| crystal | space group | method | volume per atom [A^3/atom] |
|---|---|---|---|
| Cu2SiSe3 | Cmc21 | rMS-RPBEl | 21.0 |
| intermetallic CoNi₃ | No. 166 | EAM (force field) | 11.0 |
| intermetallic TiTaWCu | No. 216 | PBEsol | 15.3 |
| La₆N₄TeS | No. 12 | HISS | 21.6 |